{"formula": "Ga2Cs2Te5", "sg": "C2/c", "xc": "r²SCAN+rVV10, with faces that a learned potential relaxed and DFT didn't", "formation energy of a 5 nm nanoparticle from MLIP-relaxed slabs (no DFT relaxation) [eV per atom]": -0.705}
{"formula": "GaYF6", "sg": "R-3", "xc": "r²SCAN+rVV10", "enthalpy of formation [eV per atom]": -3.68}
{"formula": "Li7GaNb2O10", "sg": "P-1", "case": "(01-1) surface", "xc": "DFT (r2SCAN)", "ionization energy [eV]": 5.97}
{"formula": "Al2CoMn", "sg": "R-3m", "xc": "DFT (r2SCAN)", "remark": "the magnetic order is undecided", "net magnetization [μB/atom]": 0.43}
{"formula": "MgLi2O2", "sg": "P-3m1", "case": "neutral oxygen monovacancy (V_O)", "xc": "DFT (r2SCAN)", "vacancy-induced Δμ_tot [μ_B]": 0.00}
{"formula": "IrAlLa2O6", "sg": "P21/c", "case": "(112) surface plane", "xc": "DFT (r2SCAN)", "surface energy per unit area [J m-2]": 1.52}
{"formula": "Ga2Ru5Hf2", "sg": "P-3m1", "case": "(01-16) surface plane", "xc": "DFT (r2SCAN)", "surface energy per unit area [J m-2]": 2.16}
{"formula": "Sn2Pd2TiSc", "sg": "P-4m2", "case": "(113) surface plane", "xc": "DFT (LDA)", "surface energy per unit area [J m-2]": 1.62}
{"formula": "BiIn4Te3", "sg": "R-3m", "xc": "r²SCAN+rVV10", "enthalpy of formation [eV per atom]": -0.30}
{"formula": "Mo2NbO8F", "sg": "Cc", "xc": "HSE06+D3", "enthalpy of formation [eV per atom]": -2.12}
{"formula": "CO4SF2", "sg": "Cmm2", "xc": "r²SCAN+rVV10", "net magnetization [μB/atom]": 0.00}
{"formula": "Ca2YMg2Ge2O8(AsO4)", "sg": "I41/acd", "xc": "DFT (r2SCAN)", "cell volume per atom [A^3/atom]": 11.7}
{"formula": "AuBiS2", "sg": "Pnma", "xc": "HSE06+D3", "cell volume per atom [A^3/atom]": 23.6}
{"formula": "OsCuO4", "sg": "I41md", "xc": "DFT (r2SCAN)", "cell volume per atom [A^3/atom]": 10.3}
{"formula": "BeZn2S3", "sg": "Cmc21", "xc": "HSE06 with spin-orbit coupling where it matters, at 300 K", "m*_DOS,h (HSE06) [m0]": 0.99}
{"formula": "AlPt5Si", "sg": "P4/mmm", "case": "(112) surface plane", "xc": "RPBE", "RPBE ΔE_ads(*O) [eV]": 0.40, "ΔE_CO* (RPBE) [eV]": -1.59, "E_ads(O) − E_ads(CO) (RPBE) [eV]": 1.99}